DFT results

## Cu2Ga6As3PTe4 [Fmm2]
HSE06 results
volume: 24.7 Å³/atom

## Hf3Pd4Ge2Si2 [C2/m], neutral Pd vacancy, 33-atom cell
HSE06 results
density of states within about 0.4 eV of the Fermi level: 0.245 states/eV per atom

## ordered Hf0.75Zr0.25Co [#166], neutral Hf monovacancy (V_Hf) (site 2 of 2), pure-element reservoirs, 32-atom supercell
PBEsol results
formation energy: 2.12 eV

## Rh5NiIn6 [#10], neutral Rh monovacancy (V_Rh) (site 2 of 3), periodic cell with 24 atoms
WC results
density of states within about 0.4 eV of the Fermi level: 0.474 states/eV per atom

## Ba2CuO4 [I4/mmm], (001) surface, 19.1 Å film
rev-vdW-DF2 results
remark: doubtful: it includes the strain energy of another functional's geometry
surface energy: 0.50 J/m2

## KCa2BiO5 [Immm]
HSE06 results
density: 4.895 g/cm³
mean distance to the nearest neighbour: 2.212 Å
lattice constant a: 4.152 Å
lattice constant b: 6.021 Å
lattice constant c: 11.08 Å
mean distance from Ca to its 7 nearest neighbours: 2.504 Å

## Fe5Si [#164], (11-20) surface plane, 5.9-Å-thick slab
HSE12s results
net magnetic moment: 2.43 μB/atom

## EuZn2Sn2 [#129], (100) surface plane, 6.8-Å-thick slab
PBEsol results
work function: 4.09 eV

## Sc2Ag2CrW3O16 [#115]
PBEsol results
remark: doubtful
mean electron effective mass: 5.16 m_e

## Ti2VCN2 [I4/mmm], neutral N-on-C antisite, 30-atom cell
r2SCAN+rVV10 results
density of states within about 0.4 eV of the Fermi level: 0.424 states/eV per atom

## Ir3Rh, film with its surfaces parallel to the (0001) planes, ≈11 Å thick, Ir → Zn substitution at the outermost Ir sites
LDA results
work function: 5.02 eV

## CuAl5 [#164], neutral interstitial O (O_i), periodic cell with 24 atoms
r2SCAN results
density of states within about 0.4 eV of the Fermi level: 0.320 states/eV per atom

## NbTeI3 [P2/c], sheet, 1 layer
rev-vdW-DF2 results
electron affinity: 4.72 eV

## BaCu2Si [#59]
MACE-MPA-0 (machine-learned potential) results
volume: 22.0 Å³/atom

## CrV2WN4 [#187], neutral vanadium monovacancy (v_V), periodic cell with 32 atoms
PBEsol results
density of states within about 0.4 eV of the Fermi level: 0.471 states/eV per atom
spin polarisation near the Fermi level: 2.13 %
net spin moment of the cell: 1.201 μB
largest spin moment on one atom: 0.537 μB

## IrRhGe4 [#141], (110) surface plane, 6.2-Å-thick slab
rVV10 results
work function: 4.70 eV

## Pt3Cu4Pb [P-1]
SevenNet-l3i5 (machine-learned potential) results
volume: 15.0 Å³/atom

## Cs2RbKCd4P4 [#12]
HSE06 results
theoretical band gap: 0.95 eV

## Ga4NPAs2 [#121], (100) surface plane, 13.3-Å-thick slab
r2SCAN+D3(BJ) results
electron affinity: 4.44 eV

## Mg3PtPd [#63], (110) surface plane, 8.8-Å-thick slab
r2SCAN+SOC results
work function: 3.72 eV

## spinel manganese gallium oxide
PBEsol+DMFT results
remark: not the ground state
largest lasting moment of a d shell in the paramagnet: 4.837 μB
largest instantaneous moment of a d shell: 4.854 μB

## La6In2Sb [#189]
r2SCAN results
lattice constant a: 8.800 Å
lattice constant c: 4.550 Å
density: 6.448 g/cm³
mean distance to the nearest neighbour: 3.333 Å
shortest distance between two atoms: 3.228 Å

## Yb6O6Se2S [#162]
PBEsol results
mean electron effective mass: 0.49 m_e

## TaGaOCl4 [#5], two-dimensional structure, number of layers: 3
HSE06 results
theoretical band gap: 2.64 eV